At the PBEsol (partly with r2SCAN force constants) + T-matrix and Boltzmann transport level, a substitutional As impurity at the Ga site in corundum-type gallium oxide (charge q = 0, n_def = 1×10²⁰ cm⁻³) (remark: the same calculation in r2SCAN missed its lab check) shows an avg. phonon-defect scattering rate (ΔM only, f = 1.5 THz) of 0.0017 ns⁻¹, an avg. phonon-defect scattering rate (ΔM only, f = 2 THz) of 0.0060 ns⁻¹, an avg. phonon-defect scattering rate (ΔM only, f = 3 THz) of 0.052 ns⁻¹, an avg. phonon-defect scattering rate (ΔM only, f = 4 THz) of 0.41 ns⁻¹, an avg. phonon-defect scattering rate (ΔM only, f = 6 THz) of 0.54 ns⁻¹ and an avg. phonon-defect scattering rate (ΔM only, f = 8 THz) of 0.64 ns⁻¹. At the PBEsol (partly with r2SCAN force constants) + T-matrix and Boltzmann transport level, a substitutional Sn impurity at the Si site in beta-silicon nitride (defect charge -2, off-center Sn resembling an interstitial next to a vacancy, scattering by free carriers excluded, 1e20 defects per cm³) (remark: the same calculation in r2SCAN missed its lab check on dopants that give free carriers; this method makes the pure crystal's conductivity far too high) shows an avg. phonon-defect scattering rate (ΔM only, f = 2 THz) of 2.2 ns⁻¹, an avg. phonon-defect scattering rate (ΔM only, f = 3 THz) of 20 ns⁻¹, an avg. phonon-defect scattering rate (ΔM only, f = 4 THz) of 85 ns⁻¹, an avg. phonon-defect scattering rate (ΔM only, f = 6 THz) of 160 ns⁻¹, an avg. phonon-defect scattering rate (ΔM only, f = 8 THz) of 80 ns⁻¹ and an avg. phonon-defect scattering rate (ΔM only, f = 12 THz) of 61 ns⁻¹. According to HSE06 (partly with r2SCAN force constants) + T-matrix and Boltzmann transport, a substitutional Bi impurity at the Al site in corundum (alumina) (charge q = 0, n_def = 1×10²⁰ cm⁻³) (remark: the same calculation in r2SCAN missed its lab check) has an avg. phonon-defect scattering rate (ΔM only, f = 2 THz) of 6.6 ns⁻¹, an avg. phonon-defect scattering rate (ΔM only, f = 3 THz) of 150 ns⁻¹, an avg. phonon-defect scattering rate (ΔM only, f = 4 THz) of 480 ns⁻¹, an avg. phonon-defect scattering rate (ΔM only, f = 6 THz) of 75 ns⁻¹, an avg. phonon-defect scattering rate (ΔM only, f = 8 THz) of 67 ns⁻¹ and an avg. phonon-defect scattering rate (ΔM only, f = 12 THz) of 42 ns⁻¹. According to PBEsol (partly with r2SCAN force constants) + T-matrix and Boltzmann transport, Zn on Al's site in wurtzite AlN [P63mc] (charge -1, no free-carrier scattering, 1e20 defects/cm³) (remark: the same calculation in r2SCAN missed its lab check on dopants that give free carriers) has an avg. phonon-defect scattering rate (ΔM only, f = 2 THz) of 0.32 ns⁻¹, an avg. phonon-defect scattering rate (ΔM only, f = 3 THz) of 2.1 ns⁻¹, an avg. phonon-defect scattering rate (ΔM only, f = 4 THz) of 10 ns⁻¹, an avg. phonon-defect scattering rate (ΔM only, f = 6 THz) of 120 ns⁻¹, an avg. phonon-defect scattering rate (ΔM only, f = 8 THz) of 56 ns⁻¹ and an avg. phonon-defect scattering rate (ΔM only, f = 12 THz) of 45 ns⁻¹. According to HSE06 (partly with r2SCAN force constants) + T-matrix and Boltzmann transport, a substitutional Te impurity at the P site in indium phosphide (InP) (net charge +1 per defect, number density 1 x 10^20/cm^3, scattering by free charge carriers excluded) (remark: the same calculation in r2SCAN missed its lab check on dopants that give free carriers) has an avg. phonon-defect scattering rate (ΔM only, f = 0.5 THz) of 0.034 ns⁻¹, an avg. phonon-defect scattering rate (ΔM only, f = 1 THz) of 0.85 ns⁻¹, an avg. phonon-defect scattering rate (ΔM only, f = 1.5 THz) of 12 ns⁻¹, an avg. phonon-defect scattering rate (ΔM only, f = 2 THz) of 21 ns⁻¹ and an avg. phonon-defect scattering rate (ΔM only, f = 3 THz) of 8.4 ns⁻¹. At the r2SCAN + T-matrix and Boltzmann transport level, O on Si's site in diamond cubic Si [Fd-3m] (charge -1, 1 unpaired electron, O relaxed off the site, like an interstitial beside a vacancy, no free-carrier scattering, 1e20 defects/cm³) (remark: this method missed its lab check on dopants that give free carriers; leaves out scattering by the defect's spin or reorientation) shows an avg. phonon-defect scattering rate (ΔM only, f = 1 THz) of 0.0048 ns⁻¹, an avg. phonon-defect scattering rate (ΔM only, f = 1.5 THz) of 0.025 ns⁻¹, an avg. phonon-defect scattering rate (ΔM only, f = 2 THz) of 0.084 ns⁻¹, an avg. phonon-defect scattering rate (ΔM only, f = 3 THz) of 0.58 ns⁻¹, an avg. phonon-defect scattering rate (ΔM only, f = 4 THz) of 3.6 ns⁻¹ and an avg. phonon-defect scattering rate (ΔM only, f = 6 THz) of 12 ns⁻¹. At the r2SCAN + T-matrix and Boltzmann transport level, Ca on Si's site in zinc-blende GeSi [F-43m] (ordered model, neutral, Ca relaxed off the site, 1e20 defects/cm³) (remark: this method missed its lab check; rough, as its electronic state depends on the k-points; the real, disordered material conducts heat much less well; rough, as an atom is too loosely held to be harmonic; sensitive to a small gap between the defect's levels) shows an avg. phonon-defect scattering rate (ΔM only, f = 0.5 THz) of 0.00026 ns⁻¹, an avg. phonon-defect scattering rate (ΔM only, f = 1 THz) of 0.0045 ns⁻¹, an avg. phonon-defect scattering rate (ΔM only, f = 1.5 THz) of 0.027 ns⁻¹, an avg. phonon-defect scattering rate (ΔM only, f = 2 THz) of 0.12 ns⁻¹, an avg. phonon-defect scattering rate (ΔM only, f = 3 THz) of 1.5 ns⁻¹ and an avg. phonon-defect scattering rate (ΔM only, f = 4 THz) of 1.2 ns⁻¹. At the HSE06 (partly with r2SCAN force constants) + T-matrix and Boltzmann transport level, Hf on B's site in zinc-blende BP [F-43m] (charge +1, Hf relaxed off the site, no free-carrier scattering, 1e20 defects/cm³) (remark: the same calculation in r2SCAN missed its lab check on dopants that give free carriers; from a small supercell, whose images affect the defect strongly) shows an avg. phonon-defect scattering rate (ΔM only, f = 1.5 THz) of 1.4 ns⁻¹, an avg. phonon-defect scattering rate (ΔM only, f = 2 THz) of 5.9 ns⁻¹, an avg. phonon-defect scattering rate (ΔM only, f = 3 THz) of 120 ns⁻¹, an avg. phonon-defect scattering rate (ΔM only, f = 4 THz) of 730 ns⁻¹, an avg. phonon-defect scattering rate (ΔM only, f = 6 THz) of 81 ns⁻¹ and an avg. phonon-defect scattering rate (ΔM only, f = 8 THz) of 71 ns⁻¹. According to HSE06 (partly with r2SCAN force constants) + T-matrix and Boltzmann transport, a substitutional Al impurity at the Ga site in rhombohedral indium gallium zinc oxide (ZnInGaO4) [R3m] (ordered structure, neutral charge state, defect concentration 1×10²⁰ cm⁻³) (remark: the same calculation in r2SCAN missed its lab check; the real, disordered material conducts heat much less well) has an avg. phonon-defect scattering rate (ΔM only, f = 0.5 THz) of 0.0020 ns⁻¹, an avg. phonon-defect scattering rate (ΔM only, f = 1 THz) of 0.030 ns⁻¹, an avg. phonon-defect scattering rate (ΔM only, f = 1.5 THz) of 0.15 ns⁻¹, an avg. phonon-defect scattering rate (ΔM only, f = 2 THz) of 0.42 ns⁻¹, an avg. phonon-defect scattering rate (ΔM only, f = 3 THz) of 0.63 ns⁻¹ and an avg. phonon-defect scattering rate (ΔM only, f = 4 THz) of 2.8 ns⁻¹. According to r2SCAN + T-matrix and Boltzmann transport, Na on Ga's site in wurtzite GaN [P63mc] (charge -2, no free-carrier scattering, 1e20 defects/cm³) (remark: this method missed its lab check on dopants that give free carriers) has an avg. phonon-defect scattering rate (ΔM only, f = 1 THz) of 0.020 ns⁻¹, an avg. phonon-defect scattering rate (ΔM only, f = 1.5 THz) of 0.097 ns⁻¹, an avg. phonon-defect scattering rate (ΔM only, f = 2 THz) of 0.30 ns⁻¹, an avg. phonon-defect scattering rate (ΔM only, f = 3 THz) of 1.5 ns⁻¹, an avg. phonon-defect scattering rate (ΔM only, f = 4 THz) of 5.1 ns⁻¹ and an avg. phonon-defect scattering rate (ΔM only, f = 6 THz) of 38 ns⁻¹. At the PBEsol (partly with r2SCAN force constants) + T-matrix and Boltzmann transport level, a substitutional Cu impurity at the In site in cubic indium oxide (1 × 10²⁰ cm⁻³ defects in the +2 charge state on S6 indium sites, excluding phonon scattering by free carriers) (remark: the same calculation in r2SCAN missed its lab check on dopants that give free carriers; sensitive to a small gap between the defect's levels) shows an avg. phonon-defect scattering rate (ΔM only, f = 0.5 THz) of 0.0034 ns⁻¹, an avg. phonon-defect scattering rate (ΔM only, f = 1 THz) of 0.052 ns⁻¹, an avg. phonon-defect scattering rate (ΔM only, f = 1.5 THz) of 0.27 ns⁻¹, an avg. phonon-defect scattering rate (ΔM only, f = 2 THz) of 0.94 ns⁻¹, an avg. phonon-defect scattering rate (ΔM only, f = 3 THz) of 9.4 ns⁻¹ and an avg. phonon-defect scattering rate (ΔM only, f = 4 THz) of 20 ns⁻¹. According to r2SCAN + T-matrix and Boltzmann transport, H on O's site in wurtzite BeO [P63mc] (charge +1, no free-carrier scattering, 1e20 defects/cm³) (remark: this method missed its lab check on dopants that give free carriers) has an avg. phonon-defect scattering rate (ΔM only, f = 3 THz) of 0.12 ns⁻¹, an avg. phonon-defect scattering rate (ΔM only, f = 4 THz) of 0.36 ns⁻¹, an avg. phonon-defect scattering rate (ΔM only, f = 6 THz) of 1.6 ns⁻¹, an avg. phonon-defect scattering rate (ΔM only, f = 8 THz) of 4.3 ns⁻¹, an avg. phonon-defect scattering rate (ΔM only, f = 12 THz) of 25 ns⁻¹ and an avg. phonon-defect scattering rate (ΔM only, f = 16 THz) of 46 ns⁻¹. According to PBEsol (partly with r2SCAN force constants) + T-matrix and Boltzmann transport, a substitutional C impurity at the Sb site in gallium antimonide (GaSb) (net charge -1 per defect, number density 1 x 10^20/cm^3, scattering by free charge carriers excluded) (remark: the same calculation in r2SCAN missed its lab check on dopants that give free carriers; the host's gap nearly or wholly closes in this functional) has an avg. phonon-defect scattering rate (ΔM only, f = 0.5 THz) of 0.052 ns⁻¹, an avg. phonon-defect scattering rate (ΔM only, f = 1 THz) of 0.94 ns⁻¹, an avg. phonon-defect scattering rate (ΔM only, f = 1.5 THz) of 8.7 ns⁻¹, an avg. phonon-defect scattering rate (ΔM only, f = 2 THz) of 33 ns⁻¹ and an avg. phonon-defect scattering rate (ΔM only, f = 3 THz) of 17 ns⁻¹. According to PBEsol (partly with r2SCAN force constants) + T-matrix and Boltzmann transport, Zr on Ge's site in diamond-cubic Ge [Fd-3m] (neutral, Zr relaxed off the site, 1e20 defects/cm³) (remark: the same calculation in r2SCAN missed its lab check; from a small supercell, whose images affect the defect strongly; the host's gap nearly or wholly closes in this functional) has an avg. phonon-defect scattering rate (ΔM only, f = 0.5 THz) of 0.00094 ns⁻¹, an avg. phonon-defect scattering rate (ΔM only, f = 1 THz) of 0.019 ns⁻¹, an avg. phonon-defect scattering rate (ΔM only, f = 1.5 THz) of 0.20 ns⁻¹, an avg. phonon-defect scattering rate (ΔM only, f = 2 THz) of 1.7 ns⁻¹, an avg. phonon-defect scattering rate (ΔM only, f = 3 THz) of 1.8 ns⁻¹ and an avg. phonon-defect scattering rate (ΔM only, f = 4 THz) of 0.53 ns⁻¹. At the PBEsol (partly with r2SCAN force constants) + T-matrix and Boltzmann transport level, a substitutional Ga impurity at the Zr site in monoclinic zirconia (net charge -1 per defect, number density 1 x 10^20/cm^3, scattering by free charge carriers excluded) (remark: the same calculation in r2SCAN missed its lab check on dopants that give free carriers; the host's anharmonic force constants fit less well than usual) shows an avg. phonon-defect scattering rate (ΔM only, f = 1.5 THz) of 0.029 ns⁻¹, an avg. phonon-defect scattering rate (ΔM only, f = 2 THz) of 0.095 ns⁻¹, an avg. phonon-defect scattering rate (ΔM only, f = 3 THz) of 0.68 ns⁻¹, an avg. phonon-defect scattering rate (ΔM only, f = 4 THz) of 2.3 ns⁻¹, an avg. phonon-defect scattering rate (ΔM only, f = 6 THz) of 7.2 ns⁻¹ and an avg. phonon-defect scattering rate (ΔM only, f = 8 THz) of 8.4 ns⁻¹. At the HSE06 (partly with r2SCAN force constants) + T-matrix and Boltzmann transport level, a substitutional Sn impurity at the B site in zinc-blende boron nitride (net charge +1 per defect, number density 1 x 10^20/cm^3, scattering by free charge carriers excluded) (remark: the same calculation in r2SCAN missed its lab check on dopants that give free carriers; from a small supercell, whose images affect the defect strongly) shows an avg. phonon-defect scattering rate (ΔM only, f = 3 THz) of 2.4 ns⁻¹, an avg. phonon-defect scattering rate (ΔM only, f = 4 THz) of 12 ns⁻¹, an avg. phonon-defect scattering rate (ΔM only, f = 6 THz) of 490 ns⁻¹, an avg. phonon-defect scattering rate (ΔM only, f = 8 THz) of 310 ns⁻¹, an avg. phonon-defect scattering rate (ΔM only, f = 12 THz) of 70 ns⁻¹ and an avg. phonon-defect scattering rate (ΔM only, f = 16 THz) of 59 ns⁻¹.